crystal & symmetry & case & theory & result \\
\hline
tetragonal HfO$_{2}$ & - & +1.5% uniaxial strain along [001] & r²SCAN & energy relative to the unstrained cell 2.109 meV/atom; uniaxial stress, positive in tension 4.380 GPa \\
monoclinic Ga2S3 & Cc & +2.4% biaxial strain in the (001) plane & SevenNet-0 (machine-learned potential) & energy relative to the unstrained cell 3.567 meV/atom; mean in-plane stress, positive in tension 0.963 GPa \\
CdMgSSe & Pmm2 & +1.6% biaxial strain in the (010) plane & BEEF-vdW & energy relative to the unstrained cell 3.159 meV/atom; mean in-plane stress, positive in tension 1.284 GPa \\
GeSi$_{7}$ & P-4m2 & +4.5% biaxial strain in the (001) plane, other dimensions held & r²SCAN & energy relative to the unstrained cell 52.10 meV/atom; mean in-plane stress, positive in tension 8.308 GPa \\
tetragonal BaO$_{2}$ & I4/mmm & -3% uniaxial strain along [100], other dimensions held & GGA-PBEsol & energy relative to the unstrained cell 7.214 meV/atom; uniaxial stress, positive in tension -4.489 GPa \\
As$_{4}$CaMg$_{5}$ & P-3m1 & -4.5% biaxial strain in the (10-10) plane, other dimensions held & r²SCAN & energy relative to the unstrained cell 40.97 meV/atom; mean in-plane stress, positive in tension -7.256 GPa \\
HfSnS4 & P3m1 & +4.5% uniaxial strain along [1-100], other dimensions held & PET-OMat-S+D3(BJ) (machine-learned potential) & energy relative to the unstrained cell 17.88 meV/atom; uniaxial stress, positive in tension 5.449 GPa \\
LiLuNiSn & F-43m & +2% biaxial strain in the (001) plane, other dimensions held & SevenNet-l3i5 (machine-learned potential) & energy relative to the unstrained cell 8.215 meV/atom; mean in-plane stress, positive in tension 3.725 GPa \\